Simulation summary

| Crystal | Case | Method | Remark | Result |
|---|---|---|---|---|
| Si0.5Ge0.5(100)-(2×1), with one Cl on each dimer atom | one impact of a neutral 50 eV Ar atom, incident at 75° from the normal, on a line that passes 1.96 Å from Cl 2.0 Å above the top and 1.78 Å from Cl 1.9 Å above the top, slab at 0 K, depths below the host's highest atom, negative above it | r²SCAN molecular dynamics | one trajectory, not a mean | increase in potential energy at t = 25.9 fs 0.05 eV; increase in potential energy at t = 30.1 fs 0.46 eV; increase in potential energy at t = 39.4 fs 2.86 eV; increase in potential energy at t = 51.4 fs 1.22 eV; increase in potential energy at t = 81.6 fs 1.05 eV; increase in potential energy at t = 112 fs 1.85 eV |
| amorphous HfO2 with 6.7 OH per nm² | one impact of a neutral 25 eV Ar atom, incident along the normal, on a line that passes 1.81 Å from H 0.8 Å below the top and 1.95 Å from O 1.2 Å below the top, slab at 0 K, depths below the host's highest atom, negative above it | r²SCAN molecular dynamics | the total energy wasn't well conserved; one trajectory, not a mean; a learned potential made the glass | increase in potential energy at t = 37.6 fs 6.71 eV; increase in potential energy at t = 45.9 fs 9.50 eV; increase in potential energy at t = 53.4 fs 13.31 eV; increase in potential energy at t = 77.4 fs 7.69 eV; increase in potential energy at t = 113.4 fs 8.50 eV; increase in potential energy at t = 140.4 fs 7.51 eV |
| rearranged amorphous Si3N4 with F and NH | one impact of a neutral 25 eV He atom, incident along the normal, aimed at a point 0.1 Å from the highest Si atom, on a line that passes 0.69 Å from F 0.6 Å above the top and 0.10 Å from Si 0.8 Å below the top, slab at 0 K, depths below the host's highest atom, negative above it | r²SCAN molecular dynamics | one trajectory, not a mean; a learned potential made the glass | increase in potential energy at t = 11 fs 2.80 eV; increase in potential energy at t = 13.3 fs 4.43 eV; increase in potential energy at t = 23.9 fs 8.29 eV; increase in potential energy at t = 36.4 fs 7.34 eV; increase in potential energy at t = 44.9 fs 8.39 eV; increase in potential energy at t = 56.1 fs 9.68 eV |
| Si(111):H (1 H per top Si) after H → I exchange at 5.2 sites/nm² | recoil ejection of SiI from the surface, kick along the outward normal to the group SiI as a whole, which has 3 Si-Si bonds to the surface and whose Si lies 2.45 Å below the highest atom, 1.15 nm² cell at 0 K, one trajectory after a recoil of 29.17 eV | r²SCAN molecular dynamics | - | increase in potential energy at t = 8.77 fs 0.82 eV; increase in potential energy at t = 17.8 fs 2.52 eV; increase in potential energy at t = 26.93 fs 4.05 eV; increase in potential energy at t = 36.19 fs 5.11 eV; increase in potential energy at t = 45.59 fs 5.90 eV; increase in potential energy at t = 55.16 fs 6.67 eV |
| initially bare cubic TaN(100), then modified (N replaced by 3 F: 5.2 per nm²) | recoil ejection of F from the surface, kick along the outward normal to the F atom, which has 2 F-Ta bonds to the surface and is outermost, 0.77 nm² cell at 0 K, one trajectory after a recoil of 6.396 eV | r²SCAN molecular dynamics | the fragment may still share charge with the slab where its flight was stopped | increase in potential energy at t = 6.85 fs 0.91 eV; increase in potential energy at t = 14.51 fs 2.26 eV; increase in potential energy at t = 21.83 fs 3.16 eV; increase in potential energy at t = 31.92 fs 3.95 eV; increase in potential energy at t = 43.36 fs 4.38 eV; increase in potential energy at t = 53.7 fs 4.53 eV |
| (100) surface of TiN, initially bare, where 8.4 N per nm² are each replaced by 2 O | recoil ejection of TiO from the surface, kick along the outward normal to the group TiO as a whole with ligands that it shared with its neighbours, which has 3 Ti-O and 1 O-Ti bonds to the surface and whose Ti lies 0.61 Å below the highest atom, 0.71 nm² cell at 0 K, one trajectory after a recoil of 13.89 eV | r²SCAN molecular dynamics | - | increase in potential energy at t = 93.9 fs 10.69 eV; increase in potential energy at t = 127.59 fs 11.16 eV; increase in potential energy at t = 172.5 fs 12.02 eV |
| initially clean Al(100) with 0.8 O atoms added per nm² | recoil ejection of O from the surface, kick along the outward normal to the O atom, which has 3 O-Al bonds to the surface and is outermost, 1.27 nm² cell at 0 K, one trajectory after a recoil of 9.129 eV | r²SCAN molecular dynamics | - | increase in potential energy at t = 61.21 fs 7.68 eV |